DFT results

When a neutral iron-on-molybdenum antisite defect (8-fold site) in FeMo3V4 [P4/mmm] (32-atom cell) is calculated with optPBE-vdW, the D(E) averaged from about 0.4 eV below to about 0.4 eV above EF is 0.815 states/eV per atom, the DOS spin polarization near EF is 13.16 % and the largest atomic spin magnetic moment is 1.083 μB. When Co2PdNi [I-4m2] is calculated with DFT-r2SCAN, the D(E) averaged from about 0.4 eV below to about 0.4 eV above EF is 0.814 states/eV per atom, the DOS spin polarization near EF is -68.76 % and the largest atomic spin magnetic moment is 2.085 μB. We ran DFT (LDA) on NbWS3Te [Pmm2] and found that its D(E) averaged from about 0.4 eV below to about 0.4 eV above EF is 0.490 states/eV per atom. When beryllium on the aluminum site in Al2CuO4 [I41/amd] (1 in 8) is calculated with DFT-r2SCAN, the D(E) averaged from about 0.4 eV below to about 0.4 eV above EF is 0.333 states/eV per atom, the DOS spin polarization near EF is -93.37 %, the total spin magnetic moment of the cell is 5 μB and the largest atomic spin magnetic moment is 0.774 μB. We ran N12 on a neutral Ta interstitial in Ta2Nb2MoP5 [P-6m2] (30-atom cell) and found that its D(E) averaged from about 0.4 eV below to about 0.4 eV above EF is 0.394 states/eV per atom. We ran DFT-r2SCAN on Br substituting for S in UPS [P4/nmm] (25% Br) (remark: doubtful: the cell isn't fully relaxed) and found that its D(E) averaged from about 0.4 eV below to about 0.4 eV above EF is 0.731 states/eV per atom, its DOS spin polarization near EF is 78.03 %, its total spin magnetic moment of the cell is 10.74 μB and its largest atomic spin magnetic moment is 2.609 μB. We ran DFT-PBEsol on the neutral indium vacancy (8-fold site) in Au4In2Sb [P21/m] (28-atom cell) and found that its D(E) averaged from about 0.4 eV below to about 0.4 eV above EF is 0.384 states/eV per atom. We ran TASK on Ag3Pt3Te8 [R-3m] and found that its D(E) averaged from about 0.4 eV below to about 0.4 eV above EF is 0.457 states/eV per atom. We ran r2SCAN+SOC on lead on the indium site in Ag3In [P63/mmc] (1 in 6) and found that its D(E) averaged from about 0.4 eV below to about 0.4 eV above EF is 0.303 states/eV per atom. We ran DFT (LDA) on Al5CaRh [P4/mmm] and found that its D(E) averaged from about 0.4 eV below to about 0.4 eV above EF is 0.346 states/eV per atom. When ordered LaAu2Ga1.5Al0.5 [C222] is calculated with vdW-DF-cx, the D(E) averaged from about 0.4 eV below to about 0.4 eV above EF is 0.511 states/eV per atom. When aluminum on the zinc site (next to 12 Ni, 1 Zn and 3 Zr) in Ni8Zn3Zr [P3m1] (1 in 9) is calculated with r2SCAN+SOC, the D(E) averaged from about 0.4 eV below to about 0.4 eV above EF is 0.946 states/eV per atom. When a neutral scandium-on-iridium antisite defect in CuIrSc2 [P4/mmm] (32-atom cell) is calculated with r2SCAN+rVV10, the D(E) averaged from about 0.4 eV below to about 0.4 eV above EF is 0.632 states/eV per atom. When nickel on the silver site in Ag4LaZn [F-43m] (1 in 16) is calculated with DFT-HSE06, the D(E) averaged from about 0.4 eV below to about 0.4 eV above EF is 0.424 states/eV per atom. When tin on the manganese site (4-fold site) in LaMn7O12 [Im-3] (1 in 14) is calculated with DFT-HSE06, the D(E) averaged from about 0.4 eV below to about 0.4 eV above EF is 0.109 states/eV per atom, the DOS spin polarization near EF is 100 %, the total spin magnetic moment of the cell is 53 μB and the largest atomic spin magnetic moment is 3.742 μB. We ran HSE03+SOC on nitrogen on the oxygen site in La2MgNbO6 [R-3] (1 in 18) and found that its D(E) averaged from about 0.4 eV below to about 0.4 eV above EF is 0.118 states/eV per atom. When a neutral silicon-on-sulfur antisite defect in AuCu2S4Si [I-42m] (32-atom cell) is calculated with DFT-r2SCAN, the D(E) averaged from about 0.4 eV below to about 0.4 eV above EF is 0.410 states/eV per atom. When boron on the carbon site (site 2 of 2) in C3N4Nb7 [P-6m2] (11.1% B) is calculated with r2SCAN-L, the D(E) averaged from about 0.4 eV below to about 0.4 eV above EF is 0.514 states/eV per atom. We ran r2SCAN+D3(BJ) on germanium on the tantalum site (13-fold site) in SeTa2 [P4/nmm] (6.25% Ge) and found that its D(E) averaged from about 0.4 eV below to about 0.4 eV above EF is 0.459 states/eV per atom. When a neutral aluminum-on-silver antisite defect in AgAl3Ti2 [P3m1] (24-atom cell) is calculated with DFT-HSE06, the D(E) averaged from about 0.4 eV below to about 0.4 eV above EF is 0.457 states/eV per atom. When Pd5Sn [R32] is calculated with rMS-RPBEl, the D(E) averaged from about 0.4 eV below to about 0.4 eV above EF is 0.764 states/eV per atom. When Mn2Ni7Pt2 [C2/m] is calculated with v2-sregTM, the D(E) averaged from about 0.4 eV below to about 0.4 eV above EF is 0.967 states/eV per atom, the DOS spin polarization near EF is -37.93 % and the largest atomic spin magnetic moment is 3.473 μB. We ran r2SCAN+D3(BJ)-ATM on Zr substituting for Hf (site 2 of 3) in Hf3S4Te2 [P3m1] (1 in 12) and found that its D(E) averaged from about 0.4 eV below to about 0.4 eV above EF is 0.198 states/eV per atom. We ran DFT-r2SCAN on Ca3BiO6 [R-3] and found that its D(E) averaged from about 0.4 eV below to about 0.4 eV above EF is 0.999 states/eV per atom.